First-principles data

Within a learned potential (on structures that it relaxed and DFT didn't), monoclinic V4SnO12 [C2, No. 5] (ion: Cu, by: interstitial, directions: 1) (remark: here with no correction for the supercell's size) is found to have a migration barrier for interstitial Cu along the easiest path, by a learned potential of 0.655 eV.

Within r²SCAN, orthorhombic Sb3O7F [Cmmm, No. 65] is found to have a volume of 11.9 Å³ per atom.

trigonal AuSb4Te7 [P-3m1, No. 164] was studied in r²SCAN+D4, where its density equals 6.99 g/cm³, its energy above competing phases equals 24 meV/atom and its states at Fermi level equals 0.28 per eV per atom.

Within r²SCAN, the (101) surface of Sr2Au3Ge5 [Ibam] is found to have a surface energy of 0.59 J/m².

Interstitial H in ZrRhSb [F-43m] was studied in r²SCAN+rVV10, against HSE06's band edges, where its defect's deepest level, from the nearer band edge equals 0.59 eV, its defect's donor level, below the conduction-band bottom equals 0.59 eV, its defect's acceptor level, above the valence-band top equals 0.96 eV and its formation energy of interstitial H⁺ at the valence-band top equals 0.90 eV.

Within r²SCAN, Sc3AlC4 [Immm] is found to have an elongation of the equilibrium shape of 1.03, a flatness of the equilibrium shape of 1.22, a mean surface energy of the equilibrium shape of 1.64 J/m², a formation energy of a 5 nm particle of -0.408 eV per atom and a sphericity of the equilibrium shape of 0.90.

The neutral thallium vacancy (V_Tl) in rhombohedral NdTlTe2 [R-3m, No. 166] was studied in r²SCAN+rVV10 (remark: 4f moments left out), where its change of the net moment by a vacancy equals 0.00 μB.

apatite-type V3Pb5O12F was studied in r²SCAN, where its volume equals 15.9 Å³ per atom.

Within r²SCAN, the (110) surface of Fe5Al3B2 [P4/mbm] is found to have an adsorption energy of F by r2SCAN of -2.14 eV.

Within r²SCAN, a single lithium impurity atom in orthorhombic Al7Cu24Li [Imm2, No. 44] is found to have a heat of solution of the dopant of -0.01 eV, a heat of solution of the dopant at saturation of 0.08 eV, a change of volume by one atom of the dopant of -1.6 Å³ and a binding energy of the dopant with a vacancy of 0.04 eV.

The (0001) surface of LiPt2Bi4 [R-3m] was studied in r²SCAN+D4, where its surface energy equals 0.41 J/m².

Within HSE06, monoclinic Ni2La2O5 [C2/c, No. 15] is found to have a largest atomic moment of 1.65 μB, a magnetisation of 0.00 T and a lead of parallel spins over the best other order of -26 meV per magnetic atom.

Within GGA-PBEsol, tetragonal Al5Mn2Sc [I4/mmm, No. 139] is found to have a largest atomic moment of 2.15 μB, a magnetisation of 0.00 T, a size of the spin polarisation at Fermi level of 0.00 % and a lead of parallel spins over the best other order of -16 meV per magnetic atom.

tetragonal NiMo9Si6 [I-42m, No. 121] was studied in r²SCAN, where its mean energy of a set of vacancies equals 0.79 eV.

Within r²SCAN+rVV10, tetragonal ZnCd4Se5 [I-4m2, No. 119] is found to have a magnetic moment of 0.00 μB per atom.

Within a learned potential (on structures that it relaxed and DFT didn't), Sc5Zr3N8 [R-3m] (ion: H, by: interstitial, directions: 1) is found to have a migration barrier for interstitial H along the easiest path, by a learned potential of 0.68 eV.

The (0001) surface of Rb2Ga2Sb2O7 [P-3m1] was studied in r²SCAN, where its surface energy equals 0.21 J/m².

The chlorine interstitial (Cl_i) in monoclinic Zr5N2 [C2/c, No. 15] was studied in r²SCAN, where its binding energy of one added Cl atom equals 1.01 eV, its volume that one added Cl atom takes up equals 11.3 Å³ and its change of the cell's net moment with one Cl atom added equals 0.00 μB.

rhombohedral Al3Fe14Dy2 [R3m, No. 160] was studied in r²SCAN (remark: 4f moments left out), where its largest atomic moment equals 2.94 μB, its magnetisation equals 1.49 T, its size of the spin polarisation at Fermi level equals 42 % and its lead of parallel spins over the best other order equals 74 meV per magnetic atom.

hexagonal SnY4N3 [P6_3/mmc, No. 194] was studied in r²SCAN+rVV10, harmonic, where its lowest optical phonon at Γ (negative if imaginary) by r2SCAN equals 41 cm⁻¹, its highest phonon at Γ without the LO shift by r2SCAN equals 512 cm⁻¹, its lowest phonon among the waves that double the cell (negative if imaginary) by r2SCAN equals 23 cm⁻¹, its most imaginary phonon (negative, or 0 if there is none) by r2SCAN equals 0 cm⁻¹, its top of the phonon spectrum by r2SCAN equals 514 cm⁻¹ and its mean phonon frequency by r2SCAN equals 258 cm⁻¹.

Within r²SCAN, a (1 0 2)-oriented surface of tetragonal AlHg2AgS4 [I-42m, No. 121] (remark: on (102), C next to Al, H to S) is found to have a barrier to splitting gaseous CH4 in r2SCAN of 1.139 eV, a barrier to splitting adsorbed CH4 in r2SCAN of 1.28 eV, a transition-state energy for splitting CH4 in r2SCAN of 1.14 eV and an energy of CH4's fragments side by side in r2SCAN of -0.05 eV.

Within r²SCAN+U+rVV10, TmBiTe3 [R-3m] is found to have an exfoliation energy of 17.1 meV/Å² and an exfoliation energy without the dispersion term of 3.55 meV/Å².

Within r²SCAN, rhombohedral ZrY3O6 [R-3, No. 148] is found to have a volume of 14.5 Å³ per atom.

Within r²SCAN+rVV10, the (11-1) surface of BaSrLuBiO6 [Pc] is found to have a surface energy of 1.28 J/m².

Within r²SCAN, Nb11Ga4 [P2/m] is found to have a volume of 17.2 Å³ per atom.

Within the study of a defect (r²SCAN, against HSE06's band edges), Cu on In's site in ZnIn2SnO6 [R3] is found to have a defect's formation energy in mid-gap, under the growth that favours it of 1.18 eV.

Li2BaTe2 [P-3m1] was studied in TASK, where its calculated excess of the least direct gap over the band gap in TASK equals 0.41 eV.

Within HSE06, Ag24Mg7InF48 [P-1] is found to have a calculated band gap of 0.00 eV.

AgZnInTe3 [I-42d] was studied in r²SCAN+rVV10, where its magnetic moment equals 0.00 μB per atom.

ScV2O6 [Cm] was studied in r²SCAN+U, where its bulk modulus equals 139 GPa.

tetragonal Cr2TeO6 [P4_2/mnm, No. 136] was studied in r²SCAN, where its largest atomic moment equals 2.36 μB, its magnetisation equals 0.00 T and its lead of parallel spins over the best other order equals -37 meV per magnetic atom. Measurements on Cr2TeO6 (P42/mnm) find an ordered moment of 2.5 μB (tetragonal, for Cr, neutron diffraction).

A (1 1 4)-oriented surface of orthorhombic Pd4GeSb [Pnma, No. 62] was studied in RPBE, where its adsorption energy of CO by RPBE equals -1.05 eV, its adsorption energy of COOH by RPBE equals -0.22 eV and its adsorption energy of CO less that of COOH by RPBE equals -0.83 eV.